First-principles data

* NiSi2 (nickel disilicide) in Fm-3m, point defect C_{i}, CH4 and H2 partial pressures of 1 bar each, compound formation neglected: DFT (r2SCAN) (remark: not checked against measurements) log₁₀ solubility of C (C/host atomic ratio) at 100 °C -53.7, log₁₀ solubility of C (C/host atomic ratio) at 400 °C -27.1, log₁₀ solubility of C (C/host atomic ratio) at 800 °C -14.5